Calculated properties

Within the learned potential PET-OMATPES, at its own relaxed structure and not DFT's, ZrNi₂Be [Pnma, No. 62] is found to have a volume V after geometry optimisation with a machine-learned force field of 12.44 Å^3/atom, a MLFF-predicted E_form after MLFF relaxation of -0.456 eV/atom and a machine-learned force field energy above the hull of competing phases at MLFF-optimised geometries of 6 meV/atom. Within the learned potential PET-MAD, at its own relaxed structure and not DFT's, PaRhAs [P6₃/mmc, No. 194] is found to have a volume V after geometry optimisation with a machine-learned force field of 18.85 Å^3/atom, a MLFF-predicted E_form after MLFF relaxation of -1.228 eV/atom and a machine-learned force field energy above the hull of competing phases at MLFF-optimised geometries of -13 meV/atom. BaGaSiN3 [Cc] was studied in the learned potential PET-MAD, at its own relaxed structure and not DFT's, where its volume V after geometry optimisation with a machine-learned force field equals 13.08 Å^3/atom, its MLFF-predicted E_form after MLFF relaxation equals -1.074 eV/atom and its machine-learned force field energy above the hull of competing phases at MLFF-optimised geometries equals 61 meV/atom. BaCuOF₂ [P4/mmm, No. 123] was studied in the learned potential PET-MAD, at its own relaxed structure and not DFT's, where its volume V after geometry optimisation with a machine-learned force field equals 13.50 Å^3/atom, its MLFF-predicted E_form after MLFF relaxation equals -2.557 eV/atom and its machine-learned force field energy above the hull of competing phases at MLFF-optimised geometries equals 261 meV/atom. Within the learned potential PET-OMATPES, at its own relaxed structure and not DFT's, Rb₂Fe₃Si₂O₉ [P-3m1, No. 164] is found to have a volume V after geometry optimisation with a machine-learned force field of 12.76 Å^3/atom, a MLFF-predicted E_form after MLFF relaxation of -2.183 eV/atom and a machine-learned force field energy above the hull of competing phases at MLFF-optimised geometries of 12 meV/atom. Within the learned potential PET-MAD, at its own relaxed structure and not DFT's, K2MgCuH6 [Fm-3m] is found to have a volume V after geometry optimisation with a machine-learned force field of 11.45 Å^3/atom, a MLFF-predicted E_form after MLFF relaxation of -0.148 eV/atom and a machine-learned force field energy above the hull of competing phases at MLFF-optimised geometries of 114 meV/atom. Within the learned potential PET-OMATPES, at its own relaxed structure and not DFT's, Mn₈O₉ [P-31m, No. 162] is found to have a volume V after geometry optimisation with a machine-learned force field of 10.94 Å^3/atom, a MLFF-predicted E_form after MLFF relaxation of -1.950 eV/atom and a machine-learned force field energy above the hull of competing phases at MLFF-optimised geometries of 31 meV/atom. RbSi3BO8 [C2] was studied in the learned potential PET-MAD, at its own relaxed structure and not DFT's, where its volume V after geometry optimisation with a machine-learned force field equals 13.90 Å^3/atom, its MLFF-predicted E_form after MLFF relaxation equals -2.850 eV/atom and its machine-learned force field energy above the hull of competing phases at MLFF-optimised geometries equals 40 meV/atom.